Computed values

r²SCAN gives Y-site Mg (site 3 of 3) in trigonal Y3Sc2InN6 [P3m1] (1 in 9) a lattice constant a of 3.336 Å, a lattice constant c of 16.21 Å, a mean distance from the doped site to its 6 nearest neighbours of 2.367 Å and a change in volume per atom of -1.383 %.
r²SCAN predicts that rhombohedral LiCa3MgB3N6 [R-3m] has an electron effective mass of 0.41 electron masses.
HSE predicts that a freestanding sheet of BiSbTe2Se has an ionization energy of 5.71 eV.
SevenNet-0+D3(BJ) (machine-learned potential) gives a neutral Si-site vacancy in orthorhombic TiSiO4 [Cmmm] (24-atom cell, from the pure elements) a formation energy of 13.43 eV.
r²SCAN predicts that the tetragonal TaRu2Al(110) surface [P4/mmm] (8.7 Å film) (remark: doubtful: it includes the strain energy of another functional's geometry) has a surface energy of 2.56 J/m².
r2SCAN+rVV10 predicts that tetragonal PbZnO2 [P4mm] has a volume of 16.1 Å³ per atom.
GGA-PBE gives AlBN2 [P-4m2] (remark: doubtful: it includes the strain energy of another functional's geometry) an energy of mixing from BN and AlN in the F-43m structure of 336.2 meV/atom.
PBE0@PBE predicts that a sheet of 1T-HfSe2 [P-3m1] (3 layers) has an ionization energy of 6.25 eV.
PET-OMAD-S (machine-learned potential) predicts that the tetragonal CaSrO4(100) surface [I422] (12.1 Å film) has a surface energy of 0.99 J/m².
GGA-PBEsol gives rhombohedral Zr2V3Fe [R-3m] a density of states within about 0.4 eV of the Fermi level of 0.980 states/eV per atom.
DFT-LDA gives the MnP-type CrP(001) surface [Pnma] (8.8 Å film) (remark: doubtful: it includes the strain energy of another functional's geometry) a surface energy of 2.93 J/m².
RPBE predicts that Ge5C [Imm2] has a density of states within about 0.2 eV of the Fermi level of 0.069 states/eV per atom.